Calculated properties

Within r²SCAN0, Al$_{2}$Te$_{5}$ (space group #2) is found to have a calculated electronic band gap of 2.26 eV. Within LDA, a (100) slab of MoV$_{8}$ (space group #139) (d$_{slab}$ = 4.5 Å) is found to have an electronic DOS in a window of about ±0.2 eV centered on the Fermi energy of 0.980 states/eV per atom. Li$_{6}$P$_{2}$Te$_{3}$Se$_{5}$ (space group #1) was studied in PBEsol, where its ΔH$_{f}$ equals -0.63 eV atom⁻¹. NiSeS (space group #166) was studied in r²SCAN+D3(BJ), where its volume per atom equals 17.0 A^3/atom. A (100) slab of AlPt$_{2}$ (space group #62) (d$_{slab}$ = 10.8 Å) was studied in r2SCAN, where its average nearest-neighbor distance ⟨d$_{NN}$⟩ equals 2.559 Å, its z$_{max}$ − z$_{min}$ of the slab's atomic positions equals 10.02 Å and its smallest interatomic separation equals 2.510 Å. A neutral Y interstitial in YZrAs (space group I4/mmm) (30-atom cell) was studied in HSE06, where its electronic DOS in a window of about ±0.4 eV centered on the Fermi energy equals 0.578 states/eV per atom. Within DD-RSH-CAM, CrLaP$_{2}$O$_{8}$ (space group #147) is found to have a calculated widest band gap in the vicinity of the Fermi level of 8.516 eV, a calculated HOMO-LUMO energy gap ΔE$_{HL}$ of 8.516 eV and a maximum local spin moment of 2.654 Bohr magnetons. A (10$\bar{1}$0) slab of Co$_{2}$CdF$_{6}$ (space group #162) (d$_{slab}$ = 17.9 Å) was studied in r2SCAN (remark: doubtful: the cells may be in different spin or electronic states, so their differences needn't come from the stated change), where its calculated electronic band gap equals 1.29 eV. Within rev-vdW-DF2, LaH$_{2}$Br (space group #12) is found to have a calculated electronic band gap of 2.29 eV. Within HSE03, a (100) slab of Zn$_{2}$MnN$_{3}$ (space group #36) (d$_{slab}$ = 4.7 Å) (remark: not the ground state) is found to have a magnetic moment per atom of 0.33 μB per atom. Within PET-OMAD-S (machine-learned potential), ordered Ta$_{0.5}$Nb$_{0.5}$W (space group #123) (remark: without LO-TO splitting) is found to have a highest Γ-point phonon frequency of 234 1/cm. TiLu$_{2}$SiO$_{7}$ (space group #8) was studied in DD-RSH-CAM, where its calculated widest band gap in the vicinity of the Fermi level equals 8.037 eV and its calculated HOMO-LUMO energy gap ΔE$_{HL}$ equals 8.037 eV. PbAg$_{2}$Br$_{4}$ (space group #12) was studied in PET-MAD-S 1.6 (machine-learned potential), where its ΔH$_{f}$ equals -0.81 eV atom⁻¹. Within BEEF-vdW, the (0001) surface of MnFe2Ni2 (space group R-3m) (12.0 Å film) is found to have a magnetic moment per atom of 2.05 μB per atom. Within PBEsol, a (110) slab of Ga$_{3}$Mn$_{2}$ (space group #83) (d$_{slab}$ = 8.5 Å) is found to have a surface formation energy of 1.78 J m-2. Within MACE-MPA-0 (machine-learned potential), ordered MgTe$_{0.5}$Se$_{0.5}$ (space group #123) is found to have a mixing enthalpy with respect to Fm$\bar{3}$m MgSe and Fm$\bar{3}$m MgTe of 46.49 meV atom⁻¹.